Simulation summary

DFT (r2SCAN) run on BaP2Pd2Sr (space group P-3m1, #164), As dopant on a P site, 1 in 8 finished: substitution energy = 0.06 eV
MACE-MPA-0 (machine-learned potential) run on AsGaIn2Sb2 (space group I-4m2, #119), Al dopant on an In site, 1 in 10 finished: substitution energy = -0.19 eV
PET-OMat-S (machine-learned potential) run on AlMg5Sc6 (space group Cmmm, #65), Zn dopant on a Mg site (next to 6 Mg and 8 Sc), 1 in 15 finished: substitution energy = -0.52 eV
r2SCAN+D3(BJ) run on S2Se2TaW (space group R3m, #160), Te dopant on a Se site (next to 3 W), 1 in 8 finished: substitution energy = 0.83 eV
DFT (PBEsol) run on CCr2Ga MAX phase (space group P6_3/mmc, #194), Re dopant on a Cr site, 1 in 16 (remark: doubtful: the cells may be in different spin or electronic states, so their differences needn't come from the stated change) finished: substitution energy = 0.82 eV
DFT (r2SCAN) run on Br3InZn (space group P1, #1), Hg dopant on a Zn site (site 1 of 2), 1 in 6 (remark: doubtful: it includes the strain energy of another functional's geometry) finished: substitution energy = 1.60 eV
optPBE-vdW run on ordered Zr0.5Ti0.5Te2 (space group P2/m, #10), Ge dopant on a Te site (next to 1 Ti and 2 Zr), 1 in 16 (remark: doubtful: it includes the strain energy of another functional's geometry) finished: substitution energy = 2.01 eV
DFT (PBEsol) run on CoPt3 (space group Pm-3m), Be substituting for Co, 1 in 8 finished: substitution energy = -0.91 eV
DFT (PBEsol) run on Cl2H12O6Sr (space group P321, #150), Se dopant on a Cl site, 1 in 4 finished: substitution energy = 3.17 eV
DFT (r2SCAN) run on BiPd9Sn2 (space group P4/mmm, #123), Zn dopant on a Sn site, 1 in 4 finished: substitution energy = 0.38 eV
PET-OMAD-S (machine-learned potential) run on Ga3AlSb4 (space group C2221), Ge substituting for Sb (next to 4 Ga), 1 in 16 finished: substitution energy = 0.50 eV
hybrid DFT (HSE06) run on GaAl3As4 (space group I-42m), Si substituting for Al (site 1 of 2), 1 in 15 (remark: doubtful: it includes the strain energy of another functional's geometry) finished: substitution energy = 2.39 eV
DFT (r2SCAN) run on AuInSn (space group Cm, #8), Zn dopant on an In site (site 2 of 4), 1 in 12 finished: substitution energy = 0.30 eV
DFT (r2SCAN) run on Au2InSr (space group R-3m, #166), Sn dopant on an In site, 1 in 8 finished: substitution energy = 0.18 eV
DFT (LDA) run on famatinite (Cu3S4Sb), Li dopant on a Sb site, 1 in 4 (remark: doubtful: it includes the strain energy of another functional's geometry) finished: substitution energy = -0.45 eV
DFT (PBEsol) run on IrSnZr (space group P-62c, #190), Cd dopant on a Sn site, 1 in 12 (remark: doubtful) finished: substitution energy = 0.99 eV
PET-MAD-S 1.6 (machine-learned potential) run on Ag3Pt (space group Pm-3m, #221), Sb dopant on a Pt site, 1 in 8 finished: substitution energy = 0.10 eV
DFT (r2SCAN) run on NiAs-type SeTi (space group P6_3/mmc, #194), Mo dopant on a Ti site, 1 in 18 finished: substitution energy = 2.22 eV
vdW-DF2 run on As2Cr (space group Pnn2, #34), Se dopant on an As site, 1 in 24 (remark: doubtful: it includes the strain energy of another functional's geometry) finished: substitution energy = -0.53 eV
PET-OMat-S (machine-learned potential) run on As3CsRb (space group Fmmm, #69), Sr dopant on a Cs site, 1 in 6 finished: substitution energy = 0.08 eV
DFT (r2SCAN) run on K2Mg2AsBi (space group P4mm), Cu substituting for Mg, 1 in 8 finished: substitution energy = 1.91 eV
DFT (r2SCAN) run on AlGeTa6 (space group Pm-3, #200), Sb dopant on a Ge site, 1 in 4 finished: substitution energy = 0.14 eV
r2SCAN+D3(BJ)-ATM run on ilmenite CdO3Sn (space group R-3, #148), Hf dopant on a Sn site, 1 in 8 (remark: doubtful: it includes the strain energy of another functional's geometry) finished: substitution energy = -5.31 eV
hybrid DFT (HSE06) run on CrB-type SiY, In dopant on a Si site, 1 in 16 (remark: doubtful: it includes the strain energy of another functional's geometry) finished: substitution energy = 1.02 eV
PET-MAD-S 1.6+D3(BJ) (machine-learned potential) run on AgIn5Te8 (space group P-42m, #111), Se dopant on a Te site (next to 1 Ag and 2 In), 1 in 16 finished: substitution energy = -0.28 eV
r2SCAN+D3(BJ)-ATM run on X1-La2O5Si, Ti dopant on a La site (8-fold site), 1 in 8 (remark: doubtful: it includes the strain energy of another functional's geometry) finished: substitution energy = 3.95 eV
DFT (PBEsol) run on LaTi2Rh2 (space group I4/mmm), Lu substituting for La, 1 in 5 finished: substitution energy = 0.03 eV
r2SCAN+D3(BJ)+SOC run on NbS3SeSn (space group P3m1, #156), N dopant on a S site (site 6 of 6), 1 in 18 finished: substitution energy = 1.07 eV
hybrid DFT (HSE06) run on Ni7Au2 (space group P-31m), Pt substituting for Ni (next to 6 Au and 6 Ni), 1 in 21 (remark: doubtful: it includes the strain energy of another functional's geometry) finished: substitution energy = 0.15 eV
DFT (r2SCAN) run on As4CaRh6 (space group P-6m2, #187), Zn dopant on an As site (9-fold site), 1 in 12 finished: substitution energy = 0.83 eV
DFT (r2SCAN) run on AsK4PZn (space group R3m, #160), Ba dopant on a K site (next to 3 As, 6 K and 1 P), 1 in 16 finished: substitution energy = -0.22 eV
GAM run on GeS2 (space group Fdd2), Co substituting for Ge (site 1 of 2), 1 in 12 (remark: doubtful: it includes the strain energy of another functional's geometry) finished: substitution energy = 2.68 eV